Within r2SCAN+rVV10, rhombohedral Cu₃Pt₃Te₈ in R3̄m is found to have a volume of 24.4 Å³/atom.
Within DFT (r2SCAN), monoclinic CaSiP₂ in C2/c is found to have a mean electron mass of 0.45 m_e.
Within DFT (r2SCAN), tetragonal V₃WMn₂ in P4/mmm is found to have an energy of formation of -0.15 eV/atom.
Within DFT (r2SCAN), tetragonal Fe₃Co₂ in P4/mmm is found to have a width of hyperbolic range of 0.00 eV and a mean interband ε2 from 800 to 2500 nm of 22.
hexagonal ScMgZn₂ in P6₃/mmc was studied in DFT (r2SCAN), where its resistivity times mean free path along worst axis equals 28.1 ×10⁻¹⁶ Ω m².
triclinic Bi₂MnPd₃O₈ in P1̄ was studied in r2SCAN+U, where its elastic constant (C11) equals 151 GPa, its elastic constant (C12) equals 73.5 GPa, its elastic constant (C13) equals 64.7 GPa, its elastic constant (C22) equals 231 GPa, its elastic constant (C23) equals 87.2 GPa and its elastic constant (C33) equals 213 GPa.
Within DFT (r2SCAN), ZrCuAuAl in P-6m2 is found to have an electrons per atom (filled shells, Zr 4d) of 3.2, a band centre from the Fermi level (filled shells, Zr 4d) of -2.63 eV, an electrons per atom (filled shells, Cu 3d) of 9.7, a band centre from the Fermi level (filled shells, Cu 3d) of -3.60 eV, an electrons per atom (filled shells, Au 5d) of 9.5 and a band centre from the Fermi level (filled shells, Au 5d) of -6.01 eV.
Within r2SCAN+rVV10, orthorhombic CsCuCm₂S₄ in Cmcm is found to have a net moment of 0.00 μB per formula unit.